DFT-PBEsol gives tetragonal LuInAl2O6 (P4/mmm, no. 123) (in the unit cell of LuBiAl2O6) a density of electronic states g(E) within roughly 0.2 eV on either side of the Fermi level of 0.118 states/eV per atom.